Simulation summary

compound & symmetry & case & theory & remark & highest zone-center phonon frequency [cm⁻¹] \\
\hline
Na2CuAs & Cmcm & +2% axial strain along [001] at fixed cross-section & GGA-PBEsol & without LO-TO splitting & 292 \\